Simulation summary

| Compound | Symmetry | System | Method | Remark | Result |
|---|---|---|---|---|---|
| hydrogenated a-SiCN containing 39 atom % H (Si36N22C28H54 supercell) | - | reaction Si-CH3 + H2S → Si-SH + CH4 of one molecule with one Si-CH3 bond, molecule alongside but not yet reacted, at one 1.87 Å bond between the attacked Si (bonded to 1 N, 3 C) and the leaving C (bonded to 3 H, 1 Si, at 111°, 111° and 112° to the bond), selected for its low transition state | r2SCAN+rVV10 | the glass is a bond-switching model | r(Si_attacked–C_leaving) 1.87 Å; distance between the attacked Si and the S of the molecule 4.40 Å; distance between the attacking molecule's sulfur and the transferring hydrogen 1.34 Å; distance between the leaving C and the transferred H 2.83 Å |
| polycrystalline NiAl line of CsCl type with a 1 nm non-conducting liner | - | AR = 2 (depth/width), T = 295 K, fully diffuse walls (p = 0), grain size equal to line width | LAK + a Boltzmann-Landauer line model | not checked against measurements; some of the line model's inputs missed their lab checks; the grain boundaries' resistance may not be converged; the grain boundaries' resistance may depend on the cell | interconnect line resistance per unit length, trench width 8 nm 3190 Ω/μm; interconnect line resistance per unit length, trench width 10 nm 1530 Ω/μm; interconnect line resistance per unit length, trench width 15 nm 445 Ω/μm; interconnect line resistance per unit length, trench width 20 nm 197 Ω/μm; interconnect line resistance per unit length, trench width 50 nm 18.6 Ω/μm; interconnect line resistance per unit length, trench width 12 nm 865 Ω/μm |
| unsupported 6-cation-layer Hf0.5Zr0.5O2 (010) slab cleaved from the monoclinic P21/c phase | - | layered Hf/Zr ordering, 2 adsorbed HCl per face, 27 Å² surface cell | HSE06 on r2SCAN+rVV10 geometries | not checked against measurements; sensitive to the arrangement of H | absolute value of the vacuum-level discontinuity across the film 0.02 eV; ionisation energy change ΔIE from the bare film (bulk band-edge reference, two-face average) 0.31 eV |
| a-GaZnO (Ga:Zn = 1:2) | - | Ga atom (bonded to 4 O; 3.68 Å from the defect) at an O vacancy holding two H (charge +2; as one H on metal and a hydroxyl; the missing O was bonded to 2 Ga and 1 Zn; nearest metals Ga at 1.8 Å, Ga at 1.9 Å, Zn at 2.3 Å, Zn at 2.7 Å and Zn at 3.6 Å) | r2SCAN | such values missed their lab check; a learned potential made the glass | ⁷¹Ga C_Q 14.0 MHz; EFG asymmetry parameter η 0.82 |
| monoclinic (P21/c) HfO2 with Cd on 3.12% of the cation sites and compensating vacancies on 1.56% of the O sites | - | stress-free, one quasi-random Hf31CdO63 cell | PBEsol | - | average clamped static dielectric constant 18.1; smallest eigenvalue of the static εr tensor at zero strain change 15.0; intermediate principal static dielectric constant at constant strain 18.9; largest principal static relative permittivity ε^S 20.3 |
| non-crystalline SiC hydrogenated to 42 at.% H (cell formula Si40C44H60) | - | one NH3 molecule, lowest-energy interstitial site of one cell, centre 2.15 Å from the nearest pristine host atom, shortest nonbonded contact H···H 1.98 Å, static configuration | r2SCAN+rVV10 | the glass is a bond-switching model | harmonic vibrational frequency of the guest's 7th highest mode with the glass atoms frozen 450 cm-1; harmonic vibrational frequency of the guest's 8th highest mode with the glass atoms frozen 440 cm-1; harmonic vibrational frequency of the guest's 9th highest mode with the glass atoms frozen 260 cm-1; harmonic vibrational frequency of the guest's 10th highest mode with the glass atoms frozen 190 cm-1; harmonic vibrational frequency of the guest's 11th highest mode with the glass atoms frozen 170 cm-1; harmonic vibrational frequency of the guest's 12th highest mode with the glass atoms frozen 170 cm-1 |
| gas-phase abstraction from RuF5 by SiCl3 to form RuF4 and SiCl3F | - | - | PBE0-D3(BJ)//ωB97X-D3(BJ) | the same calculation in ωB97M-V missed its lab check on transition metals' reaction enthalpies | reaction enthalpy ΔHr (298 K) -372.9 kJ/mol |
| gaseous PdBr2 | - | name: palladium dibromide | binary-encounter-Bethe (BEB) theory on Hartree-Fock orbitals with an ωB97M-V threshold | not checked against measurements; Hartree-Fock's electronic state may differ from DFT's | k_ion (Maxwellian electrons, kBT = 2 eV) 4.2e-16 m³/s; k_ion (Maxwellian electrons, kBT = 3 eV) 3.4e-15 m³/s; k_ion (Maxwellian electrons, kBT = 5 eV) 2.1e-14 m³/s; k_ion (Maxwellian electrons, kBT = 10 eV) 9.9e-14 m³/s |
| V3Ga2N | P4132 | r2SCAN structure | PBEsol + Boltzmann transport with a constant mean free path | the same calculation in r2SCAN missed its lab check; a lower, magnetic state may exist; the mean Hall coefficient's sign depends on the scattering that is assumed | ordinary Hall coefficient R0 in the weak-field limit at 295 K (negative for electron-like carriers) 1.02 ×10⁻¹⁰ m³/C |
| gas-phase reaction HfI4 + SiF(OSiH3)3 → HfFI3 + SiI(OSiH3)3 | - | second reactant: a molecular model of a fluoride; surface modeled: silica | PBE0-D3(BJ)//ωB97X-D3(BJ) | not checked against measurements | reaction enthalpy ΔHr (298 K) 35.1 kJ/mol |
| pair of neutral Ca and As atoms in vacuum | - | lowest state found, V(r)/(Z_1Z_2e²/4πε_0r) | scalar-relativistic r2SCAN | not checked against measurements | screening function at an interatomic distance of 0.5 Å 0.0637; screening function at an interatomic distance of 0.6 Å 0.0420; screening function at an interatomic distance of 0.7 Å 0.0296; screening function at an interatomic distance of 0.8 Å 0.0218; screening function at an interatomic distance of 0.9 Å 0.0162; screening function at an interatomic distance of 1 Å 0.0119 |
| the gas-phase dissociation HfH(NMe2) → HfH + NMe2 | - | - | ωB97M-V//ωB97X-D3(BJ) | not checked against measurements; the spin-orbit correction may lower a closed shell slightly too much | bond dissociation energy D_0 4.01 eV |
| ZrCuGeAs | P4/nmm | DFT-r2SCAN optimised crystal structure | r2SCAN + SOC + Boltzmann transport with a constant mean free path | the same calculation in r2SCAN missed its lab check; so anisotropic that a polycrystal's value can lie far from the mean | effective carrier density derived from the magnitude of the averaged Hall coefficient at 295 K 0.510 ×10²² cm⁻³; 295 K Hall mobility per nm of MFP 3.25 cm² V⁻¹ s⁻¹ |
| sinoite (disilicon dinitride oxide) | - | Si-site Au | HSE06 | - | free-to-bound emission linewidth at room temperature (electron capture in charge state -1) 0.65 eV |
| B20 PdAl | - | - | HSE06 | not checked against measurements | AFS (sum of spin-up and spin-down) 16.8 Å⁻²; average Fermi velocity 7.68 ×10⁵ m/s; density of states at the Fermi level 0.219 states/(eV atom) |
| silyl-transfer reaction TaI5 + SiH2Cl2 → Ta(SiHCl2)I4 + HI in the gas phase | - | - | transition-state theory with Eckart tunneling on ωB97M-V//ωB97X-D3(BJ) | not checked against measurements | common logarithm of the limiting high-pressure reaction probability per collision at 100 °C -21.2; common logarithm of the limiting high-pressure reaction probability per collision at 200 °C -18.0; common logarithm of the limiting high-pressure reaction probability per collision at 300 °C -15.9; common logarithm of the limiting high-pressure reaction probability per collision at 400 °C -14.5 |
| ferroelectric o-phase (Pca21) Hf0.5Zr0.5O2 (001) layer between two grounded W (110) contacts | - | 8 cation planes thick, ordered alloy, bcc W strained to fit the film, abrupt single-domain model, polarization counted from cubic fluorite, with La in place of all the outermost cations and 1/2 O removed for each outermost cation at its top interface, polarized away from the top interface, planes counted from the interface that the polarization points away from | r2SCAN+rVV10 | not checked against measurements | N(EF) in cation plane 1 0.058 per eV per cation; N(EF) in cation plane 2 0.0019 per eV per cation; N(EF) in cation plane 3 0.00013 per eV per cation; N(EF) in cation plane 4 1.3e-05 per eV per cation; N(EF) in cation plane 5 4.7e-05 per eV per cation; N(EF) in cation plane 6 0.00061 per eV per cation |
| rutile TiO2 codoped with 1 Be_Ti and 2 Ta_Ti per 8 f.u. | - | stress-free Cm structure, most stable atomic arrangement found | HSE06 on r2SCAN+rVV10 geometries | not checked against measurements; the rutile cell is partly reconstructed | calculated bandgap 4.0 eV |
| elemental ruthenium | P6_3/mmc | substitutional Co | RPBE on r2SCAN geometries | not checked against measurements | heat of solution of Co from bulk cobalt 0.40 eV |
| unsupported 5-cation-layer HfO2 (-111) slab cleaved from the monoclinic P21/c phase | - | double-sided H2O adsorption, 6 per side per 44 Å² cell | LDA on r2SCAN+rVV10 geometries | the same calculation in r2SCAN+rVV10 missed its lab check | specific surface energy (mean of both faces, relative to the crystal and free H2O at 0 K) -1.7 J/m²; reaction energy per H2O taken up by the bare film (negative if exothermic) -1.384 eV |
| amorphous Ga-Zn oxide (Ga:Zn = 1:5) | - | O atom (bonded to 4 Zn; 2.83 Å from the defect) at an O vacancy holding one H (charge -1; as H on metal; the missing O was bonded to 4 Zn; nearest metals Zn at 1.8 Å, Zn at 1.8 Å, Zn at 2.2 Å, Zn at 2.7 Å and Zn at 3.3 Å) | r2SCAN | not checked against measurements; a learned potential made the glass; metals trap two of the electrons, and in HSE06 such forms are almost never as stable as charge +1; without the cell's charged background, about 0.2 eV higher per unit of positive charge; with the core hole its sign may differ | initial-state O 1s core-level shift (CLS) from the mean O binding energy in the defect-free film -0.27 eV; ΔEB(O 1s, initial state) with respect to the same site in the defect-free cell -0.09 eV |
| a regular Hf-O bond near the interface of amorphous HfO2 on amorphous SiO2 | - | 2.1 Å into the amorphous HfO2 from interface 1, total charge 0, reaction: among the atoms of Hf-O + NH3, a step that breaks Hf-O, Hf-O, Hf-O, Hf-O, Hf-O, Hf-O, Hf-O and N-H and forms Hf-O, Hf-N, Hf-O and O-H | HSE06 + transition-state theory with a kT/h prefactor | one path at one site in one model; a more direct path may be much lower; an end point may not be fully relaxed; more than one step, with one saddle converged; not checked against measurements | log10 kf (kf in s⁻¹, ZPE-corrected) at 125 °C -18.8; log10 kf (kf in s⁻¹, ZPE-corrected) at 400 °C -5.6 |
| polar orthorhombic (Pca21) ZrO2 with Gd on 6.25% of the cation sites and F on 3.12% of the anion sites | - | relaxed lattice parameters and positions (zero stress), one Zr30Gd2O62F2 SQS, no configurational averaging | HSE06 | not checked against measurements | VRH bulk modulus 201 GPa; G_VRH 101 GPa |
| (100) ScF3 at the fivefold site | - | reaction Sc* + 3 F* + SiCl4(g) → Sc vacancy + ScF2Cl(g) + SiFCl3(g) at a top Sc atom (originally bonded to 5 F), periodic surface cell, 1.62 nm² in area | RPBE//r2SCAN+rVV10 | r2SCAN+rVV10 missed its lab check on which materials etch; the vacancy's form may be peculiar to r2SCAN+rVV10 | total reaction energy per atom removed 4.31 eV |
| individual W adatom on Cu(100) at +1.5% (tensile) in-plane biaxial strain | - | - | r2SCAN+rVV10 | functionals disagree on its spin | d_min(adatom–Cu) at the lowest-energy adsorption site 2.49 Å; had at the global-minimum site (zero at the clean surface's outermost atom) 1.67 Å; net atomic charge from Bader analysis at the most stable site 0.25 e; absolute Hirshfeld spin moment of the adatom at its most stable site 3.24 Bohr magnetons |
| gas-phase oxidative addition Rh(hfac)(CO)2 + H2 → RhH2(hfac)(CO)2 | - | hfac: hexafluoroacetylacetonate | r2SCAN-D4//ωB97X-D3(BJ) | the same calculation in ωB97M-V missed its lab check on activation energies | ΔH‡ (298 K, singlet path, vs. separated reactants) 84.1 kJ/mol |
| bond scission of adsorbed CF3C(O)O that gives CF2C(O)O* and F* on iridium (111) | - | - | optB88-vdW//rev-vdW-DF2 | not checked against measurements | reaction energy with each species adsorbed separately 0.45 eV |
| gaseous AlH2(SMe)⁻ | - | doublet, anion of: dihydrido(methanethiolato)aluminium | ωB97X-D3(BJ) | - | center–ligand internuclear distance R(Al–H) 1.627 Å; distance between Al and S 2.289 Å; H–Al–H valence angle 114 deg; minimum bond angle θ(H–Al–S) 106 deg; largest angle subtended at Al by H and S 108 deg |
| Ta(NH2)I3 adsorbed on the N-terminated (10-11) surface of ε-TaN | - | - | rev-vdW-DF2 | some starts fell apart, so it may be short-lived | maximum N-H bond length within the adsorbate 1.03 Å |
| gas-phase reaction between WOF4 and N2H4 yielding the addition product W(NH2NH)(OH)F4 | - | - | transition-state theory with Eckart tunneling on PW6B95-D3(BJ)//ωB97X-D3(BJ) | not checked against measurements; may be far slower at low pressure | log10 of the high-pressure-limit rate constant (cm³ molecule⁻¹ s⁻¹) at 100 °C -19.8; log10 of the high-pressure-limit rate constant (cm³ molecule⁻¹ s⁻¹) at 200 °C -18.9; log10 of the high-pressure-limit rate constant (cm³ molecule⁻¹ s⁻¹) at 300 °C -18.3; log10 of the high-pressure-limit rate constant (cm³ molecule⁻¹ s⁻¹) at 400 °C -17.7 |
| hcp calcium metal | P6_3/mmc | (10-10)-oriented single crystal, current in the (10-10) plane at 90° to [-12-10], completely diffuse boundary scattering at the surfaces | r2SCAN + a Boltzmann size-effect model | - | film resistivity ρ at t = 5 nm, T = 295 K 15.6 uOhm cm; film resistivity ρ at t = 10 nm, T = 295 K 11.7 uOhm cm; film resistivity ρ at t = 20 nm, T = 295 K 9.41 uOhm cm |
| antipolar orthorhombic Pbca HfO2 with a gallium cation fraction of 18.8% and a compensating oxygen-vacancy concentration of 4.69% of O sites | - | relaxed lattice parameters and positions (zero stress), one Hf26Ga6O61 SQS, no configurational averaging | HSE06 on r2SCAN+rVV10 geometries | not checked against measurements | relative energy (polar Pca2_1 phase = 0) -2.2 meV per formula unit |